Within r²SCAN, a Ga atom (bonded to 4 O; 3.37 Å from the defect) at an O vacancy holding two H (charge 0; as two H on metals; the missing O was bonded to 1 In and 2 Ga; nearest metals Ga at 1.6 Å, Ga at 2.1 Å, In at 2.4 Å, Ga at 3.2 Å and Ga at 3.6 Å) in amorphous In-Ga oxide (In:Ga = 1:5) (remark: not checked against measurements; a learned potential made the glass; with the core hole its sign may differ) is found to have an initial-state Ga 1s binding-energy shift (relative to its element's mean in the defect-free film) of -0.18 eV and an initial-state Ga 1s binding-energy shift (relative to the same atom without the defect) of -0.06 eV.